bare Si(100) p(2×2) surface with tilted dimers, C atom (bonded to 2 H, N and C) of intact adsorbed EtNH2, coverage 0.85 per nm² / HSE06 ΔSCF on r²SCAN+rVV10 geometries (remark: not checked against measurements) / core-level C 1s binding-energy shift (relative to C bonded to 2 H, N and C in gaseous EtNH2) 0.18 eV
(101) face of alpha-cristobalite SiO₂ carrying 4.9 hydroxyls per square nanometre as single silanols, C atom (in C10H10O3Y; bonded to H, O and 2 C; one of 2 alike) of the adsorbed product of the step O-Y(C5H5)2* + O3 → O-Y(C5H5)(C5H5O3)* (earlier: YCp3 binds at O-H and loses Cp as CpH), coverage 0.61 per nm² / r²SCAN ΔSCF on r²SCAN+rVV10 geometries (remark: not checked against measurements; the product may have lower forms) / core-level C 1s binding-energy shift (relative to C bonded to H, 2 C and Y in gaseous YCp3) 2.05 eV / initial-state part of the C 1s shift (relative to C bonded to H, 2 C and Y in gaseous YCp3) 2.30 eV / final-state (screening) part of the C 1s shift (relative to C bonded to H, 2 C and Y in gaseous YCp3) -0.25 eV